First-principles data

Task: estimate the HSE06 on r2SCAN geometries result for an O atom (bonded to 2 Ga and 2 Zn; to 2 Ga and 1 Zn without the defect; 3.51 Å from the defect) at an O vacancy (charge +2; the missing O was bonded to 1 In and 2 Ga; nearest metals In at 2.2 Å, Ga at 3.0 Å, Ga at 3.0 Å, Zn at 3.1 Å and Ga at 3.4 Å) in amorphous indium gallium zinc oxide with an atomic ratio of In:Ga:Zn = 1:1:2 (remark: such values missed their lab check; a learned potential made the glass).
Answer: ¹⁷O quadrupole coupling constant (C_Q) -4.74 MHz

Task: estimate the r2SCAN result for an O atom (bonded to 2 In and 2 Zn; 2.60 Å from the defect) at interstitial H (charge +1; as a hydroxyl; nearest metals Zn at 2.5 Å, In at 2.6 Å, In at 2.7 Å, In at 3.1 Å and Ga at 3.2 Å) in amorphous In-Ga-Zn oxide (In:Ga:Zn = 5:1:6) (remark: such values missed their lab check; a learned potential made the glass).
Answer: ¹⁷O quadrupole coupling constant (C_Q) 4.25 MHz and asymmetry η_Q of the quadrupole coupling tensor 0.71

Q: What does LAK on r2SCAN geometries give for an O atom (neighbours Ga at 1.91 Å (which has 3 O), Ga at 1.94 Å (4 O), Zn at 2.02 Å (4 O), Zn at 2.04 Å (5 O); 2.7 Å from the defect) at interstitial H (charge -1; as H on metal; nearest metals Ga at 1.6 Å, In at 2.4 Å, Zn at 2.9 Å, Ga at 2.9 Å and Ga at 3.0 Å) in amorphous indium gallium zinc oxide with an atomic ratio of In:Ga:Zn = 1:3:6 (remark: such values missed their lab check; a learned potential made the glass; usually not the lowest form at this charge)?
A: The ¹⁷O quadrupole coupling constant (C_Q) is -2.22 MHz and the asymmetry η_Q of the quadrupole coupling tensor is 0.27.

Q: What does HSE06 on r2SCAN geometries give for an O atom (bonded to 1 In, 1 Ga and 1 Zn; to 1 In, 1 Ga and 2 Zn without the defect; 3.19 Å from the defect) at an O vacancy holding one H (charge -1; as H on metal; the missing O was bonded to 1 Ga and 2 Zn; nearest metals Ga at 1.7 Å, Zn at 1.9 Å, Zn at 2.1 Å, Ga at 3.2 Å and Ga at 3.6 Å) in amorphous-phase InGaZnO4 (remark: such values missed their lab check; a learned potential made the glass; it may ionize in a larger cell; metals trap two of the electrons, and in HSE06 such forms are almost never as stable as charge +1)?
A: The ¹⁷O quadrupole coupling constant (C_Q) is 5.59 MHz.

Q: What does LAK on r2SCAN geometries give for an O atom (bonded to 2 In and 2 Zn at 1.91 to 2.28 Å) in amorphous indium gallium zinc oxide with an atomic ratio of In:Ga:Zn = 4:2:3 (defect-free, melt-quenched sample 5) (remark: such values missed their lab check; a learned potential made the glass)?
A: The ¹⁷O quadrupole coupling constant (C_Q) is 2.08 MHz.

Task: estimate the r2SCAN result for an O atom (bonded to 3 In and 1 Ga; 2.69 Å from the defect) at interstitial H (charge -1; as H on metal; nearest metals In at 1.8 Å, In at 2.2 Å, In at 2.5 Å, In at 3.0 Å and In at 3.2 Å) in amorphous In-Ga oxide (In:Ga = 2:1) (remark: such values missed their lab check; a learned potential made the glass; usually not the lowest form at this charge; includes a lasting rearrangement of the glass).
Answer: ¹⁷O quadrupole coupling constant (C_Q) -2.43 MHz and asymmetry η_Q of the quadrupole coupling tensor 0.55

Task: estimate the LAK on r2SCAN geometries result for an O atom (of a hydroxyl; neighbours Ga at 1.90 Å (which has 4 O), Ga at 1.93 Å (5 O); H at 0.997 Å; 1.0 Å from the defect) at an O vacancy holding two H (charge +2; as one H on metal and a hydroxyl; the missing O was bonded to 1 In and 3 Ga; nearest metals Ga at 1.9 Å, Ga at 2.2 Å, Ga at 2.3 Å, In at 2.5 Å and Ga at 3.6 Å) in amorphous ternary oxide containing indium and gallium in a mole ratio of 1 to 5 (remark: such values missed their lab check; a learned potential made the glass).
Answer: ¹⁷O quadrupole coupling constant (C_Q) 6.79 MHz and asymmetry η_Q of the quadrupole coupling tensor 0.55

Q: What does HSE06 on r2SCAN geometries give for an O atom (bonded to 3 In and 1 Ga; 2.83 Å from the defect) at interstitial H (charge -1; as H on metal; nearest metals Ga at 1.5 Å, Ga at 3.0 Å, In at 3.0 Å, Ga at 3.1 Å and Ga at 3.2 Å) in amorphous In-Ga oxide (In:Ga = 3:1) (remark: such values missed their lab check; a learned potential made the glass; usually not the lowest form at this charge)?
A: The ¹⁷O quadrupole coupling constant (C_Q) is -1.39 MHz.

Q: What does LAK on r2SCAN geometries give for an O atom (bonded to 1 In and 3 Zn; 3.79 Å from the defect) at interstitial H (charge -1; as a hydroxyl; nearest metals Zn at 2.4 Å, In at 2.6 Å, Zn at 2.6 Å, In at 2.7 Å and Zn at 2.9 Å) in amorphous indium gallium zinc oxide with an atomic ratio of In:Ga:Zn = 5:1:3 (remark: such values missed their lab check; a learned potential made the glass; it may ionize in a larger cell; metals trap two of the electrons, and in HSE06 such forms are almost never as stable as charge +1; includes a lasting rearrangement of the glass)?
A: The ¹⁷O quadrupole coupling constant (C_Q) is 2.70 MHz.

Q: What does r2SCAN give for an O atom (bonded to 2 In, 1 Ga and 1 Zn; 2.50 Å from the defect) at interstitial H (charge -1; as H on metal; nearest metals Ga at 1.9 Å, In at 2.0 Å, Zn at 2.5 Å, In at 3.0 Å and In at 3.1 Å) in amorphous indium gallium zinc oxide with an atomic ratio of In:Ga:Zn = 2:1:1 (remark: such values missed their lab check; a learned potential made the glass; usually not the lowest form at this charge)?
A: The ¹⁷O quadrupole coupling constant (C_Q) is 1.72 MHz and the asymmetry η_Q of the quadrupole coupling tensor is 0.82.

Q: What does HSE06 on r2SCAN geometries give for an O atom (bonded to 3 In and 1 Zn; 3.32 Å from the defect) at an O vacancy (charge +2; the missing O was bonded to 3 In and 2 Zn; nearest metals In at 2.0 Å, In at 2.4 Å, Zn at 2.5 Å, Zn at 2.7 Å and In at 2.7 Å) in amorphous ternary oxide containing indium and zinc in a mole ratio of 1 to 1 (remark: such values missed their lab check; a learned potential made the glass; the sign means little, as η is near 1)?
A: The ¹⁷O quadrupole coupling constant (C_Q) is -3.81 MHz.

Task: estimate the HSE06 on r2SCAN geometries result for an O atom (bonded to 1 In, 1 Ga and 1 Zn; 3.34 Å from the defect) at interstitial H (charge -1; as a hydroxyl; nearest metals Ga at 2.5 Å, In at 2.5 Å, Ga at 2.6 Å, Ga at 3.0 Å and Ga at 3.0 Å) in amorphous indium gallium zinc oxide with an atomic ratio of In:Ga:Zn = 2:3:1 (remark: such values missed their lab check; a learned potential made the glass; it may ionize in a larger cell; metals trap two of the electrons, and in HSE06 such forms are almost never as stable as charge +1; the sign means little, as η is near 1).
Answer: ¹⁷O quadrupole coupling constant (C_Q) 3.72 MHz

Task: estimate the r2SCAN result for an O atom (bonded to 1 In and 2 Ga; 3.33 Å from the defect) at an O vacancy (charge 0; the missing O was bonded to 1 In and 2 Ga; nearest metals Ga at 1.7 Å, Ga at 1.7 Å, In at 2.5 Å, In at 2.9 Å and Ga at 3.2 Å) in amorphous ternary oxide containing indium and gallium in a mole ratio of 1 to 1 (remark: such values missed their lab check; a learned potential made the glass).
Answer: ¹⁷O quadrupole coupling constant (C_Q) 3.75 MHz and asymmetry η_Q of the quadrupole coupling tensor 0.44

Q: What does LAK on r2SCAN geometries give for an O atom (bonded to 3 In; 3.77 Å from the defect) at interstitial H (charge -1; as a hydroxyl; nearest metals In at 2.6 Å, Ga at 2.7 Å, In at 2.7 Å, In at 2.7 Å and In at 2.8 Å) in amorphous In-Ga-Zn oxide (In:Ga:Zn = 10:1:1) (remark: such values missed their lab check; a learned potential made the glass; it may ionize in a larger cell; metals trap two of the electrons, and in HSE06 such forms are almost never as stable as charge +1)?
A: The ¹⁷O quadrupole coupling constant (C_Q) is 4.12 MHz.

Task: estimate the r2SCAN with semicore states result for an O atom (bonded to 1 In and 3 Zn at 1.94 to 2.12 Å) (the 2nd highest in coupling of 3 such) in amorphous ternary oxide containing indium and zinc in a mole ratio of 1 to 2 (defect-free, melt-quenched sample 1) (remark: such values missed their lab check; a learned potential made the glass; the sign means little, as η is near 1).
Answer: ¹⁷O quadrupole coupling constant (C_Q) -1.65 MHz

Task: estimate the r2SCAN result for an O atom (bonded to 2 In and 1 Ga; 3.89 Å from the defect) at interstitial H (charge -1; as H on metal; nearest metals Zn at 1.8 Å, In at 1.9 Å, Zn at 2.5 Å, In at 2.7 Å and Ga at 3.3 Å) in amorphous indium gallium zinc oxide with an atomic ratio of In:Ga:Zn = 3:1:2 (remark: such values missed their lab check; a learned potential made the glass; usually not the lowest form at this charge; includes a lasting rearrangement of the glass).
Answer: ¹⁷O quadrupole coupling constant (C_Q) -4.78 MHz and asymmetry η_Q of the quadrupole coupling tensor 0.64

Task: estimate the HSE06 on r2SCAN geometries result for an O atom (bonded to 2 Ga and 2 Zn at 1.89 to 2.19 Å) in amorphous In-Ga-Zn oxide (In:Ga:Zn = 1:3:2) (defect-free, quenched sample 5) (remark: such values missed their lab check; a learned potential made the glass; the sign means little, as η is near 1).
Answer: ¹⁷O quadrupole coupling constant (C_Q) -1.68 MHz

Task: estimate the LAK on r2SCAN geometries result for an O atom (bonded to 4 Zn; 3.08 Å from the defect) at an O vacancy holding two H (charge 0; as two H on metals; the missing O was bonded to 4 Zn; nearest metals Zn at 1.7 Å, Zn at 1.8 Å, Zn at 2.8 Å, Zn at 2.9 Å and Zn at 3.7 Å) in amorphous ternary oxide containing gallium and zinc in a mole ratio of 1 to 5 (remark: such values missed their lab check; a learned potential made the glass).
Answer: ¹⁷O quadrupole coupling constant (C_Q) -1.85 MHz

Task: estimate the HSE06 on r2SCAN geometries result for an O atom (bonded to 1 In and 2 Ga; 3.19 Å from the defect) at interstitial H (charge +1; as a hydroxyl; nearest metals Ga at 2.4 Å, Ga at 2.4 Å, Ga at 2.7 Å, Ga at 2.8 Å and Ga at 3.2 Å) in amorphous In-Ga-Zn oxide (In:Ga:Zn = 1:2:1) (remark: such values missed their lab check; a learned potential made the glass; includes a lasting rearrangement of the glass).
Answer: ¹⁷O quadrupole coupling constant (C_Q) 5.68 MHz

Task: estimate the r2SCAN result for an O atom (bonded to 4 In at 2.11 to 2.33 Å) in amorphous indium gallium zinc oxide with an atomic ratio of In:Ga:Zn = 4:1:1 (defect-free, melt-quenched sample 3) (remark: such values missed their lab check; a learned potential made the glass).
Answer: ¹⁷O quadrupole coupling constant (C_Q) -1.78 MHz and asymmetry η_Q of the quadrupole coupling tensor 0.60

Task: estimate the LAK on r2SCAN geometries result for an O atom (bonded to 1 Ga and 3 Zn; 2.60 Å from the defect) at an O vacancy (charge +2; the missing O was bonded to 1 Ga and 3 Zn; nearest metals Ga at 2.1 Å, Zn at 2.2 Å, Zn at 2.4 Å, Zn at 3.1 Å and Zn at 3.1 Å) in amorphous ternary oxide containing gallium and zinc in a mole ratio of 1 to 2 (remark: such values missed their lab check; a learned potential made the glass).
Answer: ¹⁷O quadrupole coupling constant (C_Q) -2.98 MHz

Task: estimate the LAK on r2SCAN geometries result for an O atom (bonded to 3 Ga; 3.83 Å from the defect) at interstitial H (charge -1; as a hydroxyl; nearest metals Ga at 2.5 Å, Ga at 2.6 Å, Ga at 2.6 Å, Ga at 2.7 Å and Ga at 3.0 Å) in amorphous-phase Ga2O3 (remark: such values missed their lab check; a learned potential made the glass; metals trap two of the electrons, and in HSE06 such forms are almost never as stable as charge +1).
Answer: ¹⁷O quadrupole coupling constant (C_Q) 5.10 MHz

Q: What does LAK on r2SCAN geometries give for an O atom (bonded to 1 Ga and 3 Zn; 2.90 Å from the defect) at an O vacancy holding one H (charge +1; as H on metal; the missing O was bonded to 1 In and 3 Zn; nearest metals Zn at 1.7 Å, Zn at 1.9 Å, In at 2.2 Å, Zn at 2.5 Å and Ga at 3.6 Å) in amorphous In-Ga-Zn oxide (In:Ga:Zn = 1:1:4) (remark: such values missed their lab check; a learned potential made the glass)?
A: The ¹⁷O quadrupole coupling constant (C_Q) is -3.13 MHz.

Task: estimate the LAK on r2SCAN geometries result for an O atom (bonded to 3 Ga; 2.69 Å from the defect) at an O vacancy holding one H (charge +1; as H on metal; the missing O was bonded to 2 In and 1 Ga; nearest metals Ga at 1.9 Å, In at 2.2 Å, In at 2.4 Å, Ga at 3.0 Å and Ga at 3.4 Å) in amorphous ternary oxide containing indium and gallium in a mole ratio of 1 to 2 (remark: such values missed their lab check; a learned potential made the glass).
Answer: ¹⁷O quadrupole coupling constant (C_Q) 6.00 MHz